CaPt2O4 (P42/mmc) / r²SCAN / principal component of the electric field gradient at the calcium site -0.89 ×10²¹ V/m² / asymmetry parameter of the electric field gradient at Ca 0.86 / Ca quadrupolar coupling magnitude 0.877 MHz / highest pure quadrupole resonance frequency of calcium 0.173 MHz / principal component of the electric field gradient at the oxygen site 10.0 ×10²¹ V/m² / asymmetry parameter of the electric field gradient at O 0.81
Ti6PdAu (Pm-3) / r²SCAN / principal component of the electric field gradient at the titanium site 3.82 ×10²¹ V/m² / asymmetry parameter of the electric field gradient at Ti 0.05 / Ti quadrupolar coupling magnitude 22.8 MHz / highest pure quadrupole resonance frequency of titanium 4.89 MHz / principal component of the electric field gradient at the palladium site -0.14 ×10²¹ V/m² / asymmetry parameter of the electric field gradient at Pd 0.00
Al2AmSi2O8 (P-3c1) / r²SCAN / principal component of the electric field gradient at the aluminum site -0.92 ×10²¹ V/m² / asymmetry parameter of the electric field gradient at Al 0.00 / Al quadrupolar coupling magnitude 3.26 MHz / highest pure quadrupole resonance frequency of aluminum 0.978 MHz / principal component of the electric field gradient at the silicon site -1.07 ×10²¹ V/m² / asymmetry parameter of the electric field gradient at Si 0.00
Rb4LaCe3S8 (R-3m) / r²SCAN+rVV10 / principal component of the electric field gradient at the lanthanum site 6.53 ×10²¹ V/m² / asymmetry parameter of the electric field gradient at La 0.00 / La quadrupolar coupling magnitude 32.5 MHz / highest pure quadrupole resonance frequency of lanthanum 6.97 MHz
YMnNi2 (R-3m) / r²SCAN / principal component of the electric field gradient at the nickel site 2.32 ×10²¹ V/m² / asymmetry parameter of the electric field gradient at Ni 0.14 / Ni quadrupolar coupling magnitude 9.09 MHz / highest pure quadrupole resonance frequency of nickel 4.56 MHz
Ni2CoS6 (C2/m) / r²SCAN+rVV10 / principal component of the electric field gradient at the nickel site 1.09 ×10²¹ V/m² / asymmetry parameter of the electric field gradient at Ni 0.07 / Ni quadrupolar coupling magnitude 4.26 MHz / highest pure quadrupole resonance frequency of nickel 2.13 MHz / principal component of the electric field gradient at the cobalt site 3.22 ×10²¹ V/m² / asymmetry parameter of the electric field gradient at Co 0.23
SmPd2Ge2 (I4/mmm) / r²SCAN / principal component of the electric field gradient at the palladium site 1.84 ×10²¹ V/m² / asymmetry parameter of the electric field gradient at Pd 0.00 / Pd quadrupolar coupling magnitude 29.4 MHz / highest pure quadrupole resonance frequency of palladium 8.82 MHz / principal component of the electric field gradient at the germanium site 5.36 ×10²¹ V/m² / asymmetry parameter of the electric field gradient at Ge 0.00
CaPdAlSi2 (I-4m2) / r²SCAN / principal component of the electric field gradient at the calcium site 0.24 ×10²¹ V/m² / asymmetry parameter of the electric field gradient at Ca 0.00 / Ca quadrupolar coupling magnitude 0.237 MHz / highest pure quadrupole resonance frequency of calcium 0.051 MHz / principal component of the electric field gradient at the palladium site -3.53 ×10²¹ V/m² / asymmetry parameter of the electric field gradient at Pd 0.00
C6H6FeN3O2S (P-1) / r²SCAN+rVV10 / principal component of the electric field gradient at the iron site 4.86 ×10²¹ V/m² / asymmetry parameter of the electric field gradient at Fe 0.49 / principal component of the electric field gradient at the sulfur site -12.8 ×10²¹ V/m² / asymmetry parameter of the electric field gradient at S 0.81 / S quadrupolar coupling magnitude 21.5 MHz / highest pure quadrupole resonance frequency of sulfur 11.8 MHz
C30H32N2 (P-1) / r²SCAN+rVV10 / principal component of the electric field gradient at the nitrogen site -11.2 ×10²¹ V/m² / asymmetry parameter of the electric field gradient at N 0.01 / N quadrupolar coupling magnitude 5.52 MHz / highest pure quadrupole resonance frequency of nitrogen 4.15 MHz
Sr3LaPt2 (C2/m) / r²SCAN / principal component of the electric field gradient at the lanthanum site -2.86 ×10²¹ V/m² / asymmetry parameter of the electric field gradient at La 0.97 / La quadrupolar coupling magnitude 14.2 MHz / highest pure quadrupole resonance frequency of lanthanum 2.74 MHz
Sr3YCrO6 (R-3c) / r²SCAN+U / principal component of the electric field gradient at the strontium site 5.08 ×10²¹ V/m² / asymmetry parameter of the electric field gradient at Sr 0.55 / Sr quadrupolar coupling magnitude 37.5 MHz / highest pure quadrupole resonance frequency of strontium 6.09 MHz / principal component of the electric field gradient at the yttrium site -18.4 ×10²¹ V/m² / asymmetry parameter of the electric field gradient at Y 0.00
RbPHS3 (C2/m) / r²SCAN / principal component of the electric field gradient at the rubidium site 1.55 ×10²¹ V/m² / asymmetry parameter of the electric field gradient at Rb 0.10 / Rb quadrupolar coupling magnitude 4.99 MHz / highest pure quadrupole resonance frequency of rubidium 2.50 MHz / principal component of the electric field gradient at the phosphorus site -1.79 ×10²¹ V/m² / asymmetry parameter of the electric field gradient at P 0.75
HfZrSb (P4/nmm) / r²SCAN / principal component of the electric field gradient at the hafnium site 5.43 ×10²¹ V/m² / asymmetry parameter of the electric field gradient at Hf 0.00 / Hf quadrupolar coupling magnitude 443 MHz / highest pure quadrupole resonance frequency of hafnium 94.8 MHz / principal component of the electric field gradient at the zirconium site -7.89 ×10²¹ V/m² / asymmetry parameter of the electric field gradient at Zr 0.00
SmZnPO (R-3m) / r²SCAN / principal component of the electric field gradient at the zinc site 3.08 ×10²¹ V/m² / asymmetry parameter of the electric field gradient at Zn 0.00 / Zn quadrupolar coupling magnitude 9.10 MHz / highest pure quadrupole resonance frequency of zinc 2.73 MHz / principal component of the electric field gradient at the phosphorus site 0.007 ×10²¹ V/m² / asymmetry parameter of the electric field gradient at P 0.00
CoAu5Zn6 (C2/m) / r²SCAN / principal component of the electric field gradient at the cobalt site 1.16 ×10²¹ V/m² / asymmetry parameter of the electric field gradient at Co 0.17 / Co quadrupolar coupling magnitude 11.8 MHz / highest pure quadrupole resonance frequency of cobalt 2.52 MHz